Calculated properties

1. tetragonal LiLa2CuO2Te2 [P-4m2, No. 115]: r2SCAN shifted to the HSE06 gap calculated onset above band gap 0.13 eV, onset of direct absorption at 10 per μm 3.51 eV, direct absorption at 589 nm 0.00 per μm, efficiency of an ideal solar cell 0.5 μm thick by direct absorption 6.8 %
2. hexagonal K2Te2 [P-62m, No. 189]: r2SCAN+rVV10 shifted to the HSE06 gap calculated onset above band gap 2.02 eV, onset of direct absorption at 10 per μm 3.02 eV, direct absorption at 589 nm 0.19 per μm, efficiency of an ideal solar cell 0.5 μm thick by direct absorption 3.1 %
3. triclinic CsTlCo2Br8 [P-1, No. 2]: r2SCAN+U+rVV10 shifted to the HSE06 gap calculated onset above band gap 0.00 eV, onset of direct absorption at 10 per μm 1.78 eV, direct absorption at 589 nm 12 per μm, efficiency of an ideal solar cell 0.5 μm thick by direct absorption 28.7 %
4. orthorhombic NpI3 [Cmcm, No. 63]: r2SCAN+rVV10 shifted to the HSE06 gap calculated onset above band gap 0.19 eV, onset of direct absorption at 10 per μm 2.80 eV, direct absorption at 589 nm 0.00 per μm, efficiency of an ideal solar cell 0.5 μm thick by direct absorption 7.5 %
5. monoclinic ScPaS4 [C2/m, No. 12]: r2SCAN+rVV10 shifted to the HSE06 gap calculated onset above band gap 0.29 eV, onset of direct absorption at 10 per μm 3.11 eV, direct absorption at 589 nm 0.00 per μm, efficiency of an ideal solar cell 0.5 μm thick by direct absorption 8.1 %
6. monoclinic Rb2Hg2TeO6 [C2/m, No. 12]: r2SCAN shifted to the HSE06 gap calculated onset above band gap 0.69 eV, onset of direct absorption at 10 per μm 3.88 eV, direct absorption at 589 nm 0.069 per μm, efficiency of an ideal solar cell 0.5 μm thick by direct absorption 7.9 %
7. Li3NpV2Se6 [P-1]: r2SCAN shifted to the HSE06 gap calculated onset above band gap 0.13 eV, onset of direct absorption at 10 per μm 1.48 eV, direct absorption at 589 nm 7.5 per μm, efficiency of an ideal solar cell 0.5 μm thick by direct absorption 29.7 %
8. orthorhombic ZrSn2Se4 [Pbam, No. 55]: r2SCAN+rVV10 shifted to the HSE06 gap calculated onset above band gap 0.09 eV, onset of direct absorption at 10 per μm 2.07 eV, efficiency of an ideal solar cell 0.5 μm thick by direct absorption 27.6 %
9. monoclinic Sr5InSe6 [C2/m, No. 12]: r2SCAN+rVV10 shifted to the HSE06 gap calculated onset above band gap 0.06 eV, onset of direct absorption at 10 per μm 0.69 eV, direct absorption at 589 nm 4.0 per μm, efficiency of an ideal solar cell 0.5 μm thick by direct absorption 7.0 %
10. Sr2RhRuO8 [P1]: r2SCAN shifted to the HSE06 gap calculated onset above band gap 0.07 eV, onset of direct absorption at 10 per μm 1.63 eV, direct absorption at 589 nm 13 per μm, efficiency of an ideal solar cell 0.5 μm thick by direct absorption 30.1 %
11. orthorhombic RbCeMnO4 [Imma, No. 74]: r2SCAN+U shifted to the HSE06 gap calculated onset above band gap 0.36 eV, onset of direct absorption at 10 per μm 3.72 eV, direct absorption at 589 nm 0.00 per μm, efficiency of an ideal solar cell 0.5 μm thick by direct absorption 8.4 %
12. monoclinic Zr2CoRhSb2 [Pm, No. 6]: r2SCAN shifted to the HSE06 gap calculated onset above band gap 0.75 eV, onset of direct absorption at 10 per μm 2.25 eV, direct absorption at 589 nm 2.6 per μm, efficiency of an ideal solar cell 0.5 μm thick by direct absorption 14.2 %
13. monoclinic K2RuBr4Cl2 [C2/m, No. 12]: r2SCAN+rVV10 shifted to the HSE06 gap calculated onset above band gap 0.82 eV, onset of direct absorption at 10 per μm 2.81 eV, direct absorption at 589 nm 0.30 per μm, efficiency of an ideal solar cell 0.5 μm thick by direct absorption 10.7 %
14. monoclinic K2AuAt [P21/m, No. 11]: r2SCAN+rVV10 shifted to the HSE06 gap calculated onset above band gap 0.14 eV, onset of direct absorption at 10 per μm 1.94 eV, efficiency of an ideal solar cell 0.5 μm thick by direct absorption 26.1 %
15. wurtzite CoO [P63mc]: r2SCAN+U shifted to the HSE06 gap calculated onset above band gap 1.17 eV, onset of direct absorption at 10 per μm 4.05 eV, direct absorption at 589 nm 0.00 per μm, efficiency of an ideal solar cell 0.5 μm thick by direct absorption 2.6 %
16. Tl2CuNpCl8 [P2/m]: r2SCAN+rVV10 shifted to the HSE06 gap calculated onset above band gap 0.10 eV, onset of direct absorption at 10 per μm 3.16 eV, direct absorption at 589 nm 2.6 per μm, efficiency of an ideal solar cell 0.5 μm thick by direct absorption 23.9 %
17. trigonal BaMnPtO6 [P312, No. 149]: r2SCAN shifted to the HSE06 gap calculated onset above band gap 0.32 eV, onset of direct absorption at 10 per μm 1.62 eV, direct absorption at 589 nm 51 per μm, efficiency of an ideal solar cell 0.5 μm thick by direct absorption 22.9 %
18. monoclinic C8H20I4N2Pb [P21/c, No. 14]: r2SCAN shifted to the HSE06 gap with spin–orbit coupling calculated onset above band gap 0.00 eV, onset of direct absorption at 10 per μm 2.78 eV, direct absorption at 589 nm 0.84 per μm, efficiency of an ideal solar cell 0.5 μm thick by direct absorption 22.1 %
19. orthorhombic Bi3RuO7 [C2221, No. 20]: r2SCAN shifted to the HSE06 gap calculated onset above band gap 0.17 eV, onset of direct absorption at 10 per μm 1.37 eV, direct absorption at 589 nm 28 per μm, efficiency of an ideal solar cell 0.5 μm thick by direct absorption 28.8 %
20. monoclinic CaGeVO5 [C2/c, No. 15]: r2SCAN+U shifted to the HSE06 gap calculated onset above band gap 0.31 eV, onset of direct absorption at 10 per μm 4.15 eV, direct absorption at 589 nm 0.00 per μm, efficiency of an ideal solar cell 0.5 μm thick by direct absorption 8.0 %
21. orthorhombic BaB2Se6 [Cmce, No. 64]: r2SCAN shifted to the HSE06 gap calculated onset above band gap 0.22 eV, onset of direct absorption at 10 per μm 3.39 eV, direct absorption at 589 nm 0.00 per μm, efficiency of an ideal solar cell 0.5 μm thick by direct absorption 5.9 %
22. Rb4Cd3Br10 [I4/mmm]: r2SCAN+rVV10 shifted to the HSE06 gap calculated onset above band gap 0.57 eV, onset of direct absorption at 10 per μm 5.06 eV, direct absorption at 589 nm 0.00 per μm, efficiency of an ideal solar cell 0.5 μm thick by direct absorption 3.9 %
23. monoclinic In5S5Cl [P21/m, No. 11]: r2SCAN shifted to the HSE06 gap calculated onset above band gap 0.14 eV, onset of direct absorption at 10 per μm 3.02 eV, direct absorption at 589 nm 0.99 per μm, efficiency of an ideal solar cell 0.5 μm thick by direct absorption 16.7 %
24. orthorhombic In2Te2S [Imm2, No. 44]: r2SCAN+rVV10 shifted to the HSE06 gap calculated onset above band gap 0.06 eV, onset of direct absorption at 10 per μm 2.50 eV, direct absorption at 589 nm 2.7 per μm, efficiency of an ideal solar cell 0.5 μm thick by direct absorption 23.9 %
25. Pb3CuO4 [Cmcm]: r2SCAN+rVV10 shifted to the HSE06 gap calculated onset above band gap 0.07 eV, onset of direct absorption at 10 per μm 2.71 eV, direct absorption at 589 nm 0.00 per μm, efficiency of an ideal solar cell 0.5 μm thick by direct absorption 9.0 %
26. monoclinic CsNpPuCl6 [C2/c, No. 15]: r2SCAN+rVV10 shifted to the HSE06 gap calculated onset above band gap 0.04 eV, onset of direct absorption at 10 per μm 1.44 eV, direct absorption at 589 nm 0.00 per μm, efficiency of an ideal solar cell 0.5 μm thick by direct absorption 26.5 %
27. monoclinic C6H18I6N2Pb [P21/c, No. 14]: r2SCAN shifted to the HSE06 gap with spin–orbit coupling calculated onset above band gap 0.01 eV, onset of direct absorption at 10 per μm 2.80 eV, direct absorption at 589 nm 1.6 per μm, efficiency of an ideal solar cell 0.5 μm thick by direct absorption 20.5 %
28. monoclinic LiScGeSe3 [P21/m, No. 11]: r2SCAN+rVV10 shifted to the HSE06 gap calculated onset above band gap 0.14 eV, onset of direct absorption at 10 per μm 2.64 eV, direct absorption at 589 nm 3.4 per μm, efficiency of an ideal solar cell 0.5 μm thick by direct absorption 24.0 %
29. monoclinic FeAsTe [P21, No. 4]: r2SCAN shifted to the HSE06 gap calculated onset above band gap 0.39 eV, onset of direct absorption at 10 per μm 1.74 eV, direct absorption at 589 nm 24 per μm, efficiency of an ideal solar cell 0.5 μm thick by direct absorption 21.8 %
30. rhombohedral SrBiIn2O6 [R3, No. 146]: r2SCAN shifted to the HSE06 gap calculated onset above band gap 0.36 eV, onset of direct absorption at 10 per μm 1.33 eV, direct absorption at 589 nm 0.27 per μm, efficiency of an ideal solar cell 0.5 μm thick by direct absorption 15.8 %
31. orthorhombic SrSbSe3 [P212121, No. 19]: r2SCAN+rVV10 shifted to the HSE06 gap calculated onset above band gap 0.29 eV, onset of direct absorption at 10 per μm 1.60 eV, direct absorption at 589 nm 23 per μm, efficiency of an ideal solar cell 0.5 μm thick by direct absorption 23.6 %
32. tetragonal LiYAsH [P4/nmm, No. 129]: r2SCAN shifted to the HSE06 gap calculated onset above band gap 0.10 eV, onset of direct absorption at 10 per μm 2.05 eV, direct absorption at 589 nm 23 per μm, efficiency of an ideal solar cell 0.5 μm thick by direct absorption 28.9 %